Simulation summary

- Co(CO)2(NO) adsorbed on the Co/Si termination of CoSi2(110): rev-vdW-DF2 Bader charge on the adsorbate (net) -0.49 e, ΔWF on adsorption, 1.21 nm² per adsorbate 0.32 eV, wavenumber of the stiffest harmonic adsorbate mode 1873 cm^-1
- P42/nmc tetragonal ZrO2 containing 6.25% lanthanum and 6.25% tantalum on the metal sites, epitaxial constraint: polar phase (001), biaxial strain +2%, orientation of lowest energy for this phase, 1 SQS, Zr28La2Ta2O64: r2SCAN+rVV10 (remark: the tetragonal cell is distorted, and is tetragonal only on average) ⟨Z*⟩ of La 4.26 e, ⟨Z*⟩ of Zr 5.41 e, ⟨Z*⟩ of Ta 6.26 e, ⟨Z*⟩ of O -2.70 e
- Cl-terminated Si(111) with one Cl per top-layer Si atom, etch step (*Si)2SiCl2 + H(g) → (*Si)SiHCl2 + *Si• (H• breaking the Si-Si back bond; once the site has reacted with 1 Cl2), cell area 1.15 nm²: HSE06-D3(BJ)//r2SCAN+rVV10 (remark: not checked against measurements; an adsorbed atom starts beneath the surface; includes the strain of a crowded layer; other bonds change too) ΔE_rxn (separated reactants → product) -2.07 eV
- gaseous [AlMe2Cl]2, name: chlorodimethylaluminium dimer: PBE0-D3(BJ)//ωB97X-D3(BJ) (remark: not checked against measurements) adiabatic electron affinity (AEA) for forming the rearranged anion 0.65 eV, E(neutral) − E(anion) at the rearranged anion geometry 3.27 eV
- gaseous VO(OiPr), name: isopropoxooxovanadium: ωB97M-V//ωB97X-D3(BJ) V 3d contribution to the orbital from which the electron is removed in vertical ionisation 93 %, O 2p contribution to the orbital from which the electron is removed in vertical ionisation 4 %, rms radius of the orbital vacated by ionization without geometry relaxation 1.0 Å
- methylated a-SiO2 slab modeling SiOCH, bearing 2.8 Si-CH3 groups and 1.4 OH groups per nm², reaction O-H* + SiMe3Cl → O-SiMe3* + HCl (SiMe3Cl = chlorotrimethylsilane), supercell area of 1.45 nm²: ωB97M-V//r2SCAN+rVV10 (remark: not checked against measurements; one patch of a glass that a learned potential made; the slab may have a lower form) reaction energy with the products still adsorbed, referenced to the separated reactants -0.68 eV, overall reaction energy, separated reactants to separated products -0.34 eV, by-product desorption energy 0.34 eV
- clean (0001) surface of cobalt, C atom (in C7H10Pt; bonded to 3 H and Pt) of reacted Pt(MeCp)Me3 (split into C7H10Pt (on Co) and 2 × CH3 (on Co)), surface coverage 1.19 nm⁻²: PBEsol ΔSCF on r2SCAN+rVV10 geometries (remark: not checked against measurements; other products may be lower) shift in carbon 1s binding energy from that of carbon bonded to 3 H and Pt in gaseous trimethyl(methylcyclopentadienyl)platinum(IV), after addition of the adsorbate-free surface's work function -0.98 eV
- Rh in Fm-3m, Pd on Rh's site: r2SCAN + defect scattering theory dρ_0/dc (c → 0) 0.668 μΩ cm per at.%
- gaseous TeOF2, name: difluorooxotellurium: ωB97M-V//ωB97X-D3(BJ) O 2p contribution to the orbital from which the electron is removed in vertical ionisation 79 %, F 2p contribution to the orbital from which the electron is removed in vertical ionisation 8 %, Te 5s contribution to the orbital from which the electron is removed in vertical ionisation 5 %, Te 5p contribution to the orbital from which the electron is removed in vertical ionisation 5 %, rms radius of the orbital vacated by ionization without geometry relaxation 1.4 Å
- gas-phase dissociation GaH(OiPr) → Ga(OiPr) + H: CCSD(T)//ωB97X-D3(BJ) (remark: not checked against measurements) bond strength (BDE, 0 K) 1.01 eV
- amorphous In-Ga mixed oxide with a molar In-to-Ga ratio of 1:2, O atom (bonded to 3 Ga at 1.83 to 2.02 Å), pristine, quenched model 1: LAK on r2SCAN geometries (remark: such values missed their lab check; a learned potential made the glass) ¹⁷O quadrupole coupling C_Q (eQV_zz/h) 4.90 MHz
- wurtzite GaN with Ca on 16.7% of the cation sites and Ti on 16.7% of the cation sites, (0001) film at 0% biaxial strain, one quasi-random Ga32Ca8Ti8N48 cell, single domain: r2SCAN+rVV10 clamped-ion piezoelectric constant e33 -0.89 C/m2, e33^int 2.05 C/m2, clamped-ion elastic constant C33 363 GPa
- amorphous Ga-Zn mixed oxide with a molar Ga-to-Zn ratio of 1:1, Zn atom (bonded to 5 O; 2.98 Å from the defect) at an O vacancy holding two H (charge 0; as two H on metals; the missing O was bonded to 2 Ga and 2 Zn; nearest metals Ga at 1.9 Å, Zn at 2.3 Å, Zn at 2.7 Å, Zn at 3.0 Å and Ga at 3.0 Å): DFT-r2SCAN (remark: not checked against measurements; a learned potential made the glass; with the core hole its sign may differ) initial-state Zn 1s core-level binding energy shift relative to the Zn average in the defect-free film 0.15 eV, change in the atom's initial-state Zn 1s binding energy on introducing the defect 0.20 eV
- alpha-Al2O3 in R-3c, Br on O's site, net spin 1 μB at charge 0 and 0 μB at charge -1: DD-r2SCAN (remark: one charge is never the lowest (negative U); such values missed their lab check) free-to-bound emission linewidth at 0 K (hole capture in charge state -1) 0.85 eV
- bare molybdenum(110), Mo(CO)6 adsorbed on a full inhibitor layer of acetylacetone (enol) (bound by Hacac → C5H7O2* + ½ H2; 3.3 per nm²), less one molecule per cell,, supercell area of 1.54 nm²: rev-vdW-DF2//r2SCAN+rVV10 (remark: not checked against measurements) adsorption energy of the intact molecule, negative when bound -0.41 eV
- amorphous InGaZnO4 (cooled at 270 K/ps), In atom (bonded to 6 O; 3.94 Å from the defect) at an O vacancy (charge +2; the missing O was bonded to 1 In, 1 Ga and 2 Zn; nearest metals In at 2.2 Å, Ga at 2.4 Å, Zn at 2.4 Å, Zn at 2.5 Å and In at 3.6 Å): LAK on r2SCAN geometries (remark: such values missed their lab check, which had only other elements; a learned potential made the glass) ¹¹⁵In C_Q 255 MHz